Simulation summary

The (110) surface of W7Mo (Im-3m) was studied in r2SCAN meta-GGA, where its adsorption energy of intact H2O (r²SCAN) equals -0.62 eV. Within r2SCAN meta-GGA, a (001) slab of tetragonal Au2Os2Hf3 (I4/mmm) is found to have an adsorption energy of intact H2O (r²SCAN) of -0.21 eV. A (110) slab of tetragonal Co3MoTi4 (P4/mmm) was studied in r2SCAN meta-GGA, where its adsorption energy of intact H2O (r²SCAN) equals -0.90 eV. A (12-31) slab of hexagonal Ni3Fe9Nb2P7 (P-6) was studied in r2SCAN meta-GGA, where its adsorption energy of intact H2O (r²SCAN) equals -0.85 eV.